Simulation summary

rocksalt ScBi (No. 225), (111)-oriented surface, half a plane of Sc termination above Bi by r²SCAN+rVV10 -> scalar surface stress ½ Tr f (positive if tensile) -0.9 N/m
vacancy-ordered double perovskite Rb2ZrCl6 (No. 225), (110)-oriented surface, half a plane of Cl termination above Rb2ZrCl2 by r²SCAN+rVV10 -> scalar surface stress ½ Tr f (positive if tensile) 0.0 N/m
hexagonal CeZnIn (No. 194), (10-10)-oriented surface, ZnIn termination above 2 Ce by DFT (r2SCAN) -> scalar surface stress ½ Tr f (positive if tensile) 1.7 N/m
tetragonal YCu2Ge2 (No. 139), (101)-oriented surface, half a plane of Y termination above Cu by DFT (r2SCAN) -> scalar surface stress ½ Tr f (positive if tensile) 0.7 N/m
tetragonal Cu2CdGeS4 (No. 121), (001)-oriented surface, half a plane of Cu termination above 2 S by DFT (r2SCAN) -> scalar surface stress ½ Tr f (positive if tensile) -0.1 N/m
hexagonal YCo(CN)6 (No. 194), (11-20)-oriented surface, 2 C termination above 2 N and YCoC2N2 by DFT (r2SCAN) -> scalar surface stress ½ Tr f (positive if tensile) 0.2 N/m
monoclinic SrTeO3 (No. 14), (100)-oriented surface, O termination above Te by DFT (r2SCAN) -> scalar surface stress ½ Tr f (positive if tensile) 0.8 N/m
orthorhombic Zr4CN (No. 74), (110)-oriented surface, Zr4CN termination above Zr4CN by DFT (r2SCAN) -> scalar surface stress ½ Tr f (positive if tensile) 2.4 N/m
orthorhombic TiAsTe (No. 71), (013)-oriented surface, Te termination above Ti, As and Te by DFT (r2SCAN) -> scalar surface stress ½ Tr f (positive if tensile) 1.2 N/m
orthorhombic SrAu2Al (No. 62), (101)-oriented surface, Au termination above Sr and Au by DFT (r2SCAN) -> scalar surface stress ½ Tr f (positive if tensile) -0.2 N/m
Hg4TeS3 (Pmn21), (010) surface, ending in Hg over Te by r²SCAN+rVV10 -> scalar surface stress ½ Tr f (positive if tensile) 0.5 N/m
orthorhombic ScPtZn (No. 63), (130)-oriented surface, Pt termination above Sc by DFT (r2SCAN) -> scalar surface stress ½ Tr f (positive if tensile) 1.5 N/m
HfRuSb (F-43m), (110) surface, ending in HfRuSb over HfRuSb by DFT (r2SCAN) -> scalar surface stress ½ Tr f (positive if tensile) 1.3 N/m
monoclinic Ca2InRhO6 (No. 14), (10-1)-oriented surface, O termination above O, O and Ca2InRh by DFT (r2SCAN) -> scalar surface stress ½ Tr f (positive if tensile) 0.9 N/m
orthorhombic LaGaOSe2 (No. 29), (100)-oriented surface, half a plane of O termination above Ga by DFT (r2SCAN) -> scalar surface stress ½ Tr f (positive if tensile) 0.5 N/m
Hf2MnFe3 (R-3m), (01-12) surface, ending in half a plane of MnFe over Hf by DFT (r2SCAN) -> scalar surface stress ½ Tr f (positive if tensile) 1.4 N/m